First-principles data

α-cristobalite SiO2(101) surface with 4.9 single silanol groups per nm², band of the Si-O stretch of OH bonded to Si (mixed with the bend of OH bonded to Si; motion of the slab's own bonds; the lower in wavenumber of 2 such; one mode per cell) at the reacting site before the step O-HfCl3* + Me2NNH2 → O-HfCl2(NHNMe2)* + HCl (earlier: HfCl4 binds at O-H and loses Cl as HCl), 1.6 nm² per periodic cell | GGA-PBEsol (remark: not checked against measurements; rough, from few k-points) | infrared intensity (per cell, summed over both in-plane directions): 240 km/mol